Calculated properties

LiMg(NH3)2(BH4)3 (P63/m), (10-10) surface, ending in 2 H over H, from the bulk band edges | HSE06 | CBM depth below vacuum: -0.92 eV
YWN3 (P21/m), (10-1) surface, ending in N over Y, from the bulk band edges | r²SCAN | CBM depth below vacuum: 3.10 eV
C14H14Cl2N4Zn (10-1) (No. 4), H-terminated, with H beneath, from the bulk band edges | HSE06 | CBM depth below vacuum: 1.47 eV
Cd3BeTe4 (P-43m), (100) surface, ending in half a plane of Cd over 2 Te, from the bulk band edges | HSE06 | CBM depth below vacuum: 3.30 eV
Ag4MnSb2S6 (001) (No. 14), S-terminated, with Sb beneath, from the bulk band edges | r²SCAN | CBM depth below vacuum: 4.26 eV
InAlP2 (P-4m2), (001) surface, ending in half a plane of In over P, from the bulk band edges | HSE06 | CBM depth below vacuum: 2.89 eV
Ca2RhNbO6 (010) (No. 14), terminated by a half-occupied layer of O, with a half-occupied layer of O, Ca, O, RhNb, O, Ca, 2 O, 2 O and Ca beneath, from the bulk band edges | HSE06 | CBM depth below vacuum: 4.34 eV
Ba2HoInSe5 (100) (No. 36), terminated by a half-occupied layer of Ba2HoInSe5, with Ba2HoInSe5 beneath, from the bulk band edges | HSE06 (remark: 4f levels left out) | CBM depth below vacuum: 3.23 eV
Ba2CaWO6 (110) (No. 87), O-terminated, with CaWO2 beneath, from the bulk band edges | r²SCAN | CBM depth below vacuum: 2.52 eV
NH4Sn(SO4)F (P21/c), (100) surface, ending in F (out of HSF) over Sn, H, O, NHO2, HS (out of HSF) and H, from the bulk band edges | HSE06 | CBM depth below vacuum: 1.40 eV
half-Heusler YPtSb (311), terminated by a half-occupied layer of Y, with Pt beneath, from the bulk band edges | HSE06 | CBM depth below vacuum: 2.64 eV
Ba3Sc2WO9 (P-3m1), (01-11) surface, ending in O over Ba3O, from the bulk band edges | HSE06 | CBM depth below vacuum: 0.61 eV
Cu2In2Te3S (C2), (20-1) surface, ending in Te over In, Te and In, from the bulk band edges | r2SCAN+rVV10 | CBM depth below vacuum: 4.40 eV
Sr2NbN3 (001) (No. 15), N-terminated, with Sr beneath, from the bulk band edges | r²SCAN | CBM depth below vacuum: 1.70 eV
Sn(SeO3)2 (011) (No. 14), O-terminated, with Se and O beneath, from the bulk band edges | HSE06 | CBM depth below vacuum: 3.88 eV
In3GaO6 (332) (No. 206), terminated by O (out of In2O2), with a half-occupied layer of In2O2, In4O6 (out of In4O8) and O beneath, from the bulk band edges | r²SCAN | CBM depth below vacuum: 4.95 eV
Sr2CoGe2O7 (101) (No. 113), terminated by O (out of GeO), with Sr, O, O, Ge (out of GeO) and O beneath, from the bulk band edges | r2SCAN+U | CBM depth below vacuum: 2.29 eV
RbSbF6 (10-11) (No. 148), terminated by a half-occupied layer of Rb, with F beneath, from the bulk band edges | HSE06 | CBM depth below vacuum: 1.88 eV
C14H10Li2O6 (10-3) (No. 14), terminated by H (out of C2H2O), with H (out of C2H2), C (out of C2H2O4), a half-occupied layer of C2H2, C, O (out of C2H2O), LiC, C2H2 (out of C2H2O), C4H4O4 (out of C6H6O4), C, C2HO (out of C2H2O) and LiC beneath, from the bulk band edges | HSE06 | CBM depth below vacuum: 3.69 eV
diamond (C), (110) surface, C-terminated, with C beneath, from the bulk band edges | r²SCAN | CBM depth below vacuum: 2.04 eV; vs experiment: electron affinity = 1.4 eV (diamond, single crystal, (110) face, oxygen-terminated surface, UPS)
RbMg(CO3)F (P-62m), (0001) surface, ending in RbF over MgCO3, from the bulk band edges | HSE06 | CBM depth below vacuum: -1.09 eV
C12H6KN4O2S (10-1) (No. 11), H-terminated, with H, C, a half-occupied layer of H, C, H, C, CH and N beneath, from the bulk band edges | HSE06 | CBM depth below vacuum: 3.28 eV
Ca2AlSbO6 (010) (No. 14), terminated by 2 O, with Ca beneath, from the bulk band edges | HSE06 | CBM depth below vacuum: 2.81 eV
Ba3In2(PO4)4 (010) (No. 14), terminated by 2 O, with O beneath, from the bulk band edges | r²SCAN | CBM depth below vacuum: 2.02 eV
Ba2MgSeO6 (100) (No. 225), MgSeO4-terminated, with O beneath, from the bulk band edges | HSE06 | CBM depth below vacuum: 4.79 eV
wurtzite-derived Zn3WN4 (001), terminated by 3 N, with Zn3W beneath, from the bulk band edges | HSE06 | CBM depth below vacuum: 3.25 eV
BaSr3Ti4O12 (P4/mmm), (101) surface, ending in O (out of TiO2) over Sr (out of SrO), O (out of TiO2), Sr (out of SrO), TiO2 and SrO, from the bulk band edges | HSE06 | CBM depth below vacuum: 1.82 eV
Bi2TeO6 (001) (No. 64), terminated by a half-occupied layer of Bi2Te, with O beneath, from the bulk band edges | r²SCAN | CBM depth below vacuum: 3.44 eV
Ba2CaC6O6N6 (R-3), (0001) surface, ending in Ba over C3O3N3, from the bulk band edges | HSE06 | CBM depth below vacuum: 0.64 eV
SnO (Cmce), (110) surface, ending in O over Sn, pattern: 1 of 2 that end so, from the bulk band edges | r2SCAN+rVV10 | CBM depth below vacuum: 3.41 eV; vs experiment: SnO (P4/nmm): electron affinity = 3.8 eV (printed film about 4 nm thick, UPS)
As2Te2S (0001) (No. 166), Te-terminated, with As beneath, from the bulk band edges | HSE06 | CBM depth below vacuum: 4.00 eV
NdP5 (110) (No. 11), NdP-terminated, with P beneath, from the bulk band edges | HSE06 (remark: 4f levels left out) | CBM depth below vacuum: 4.18 eV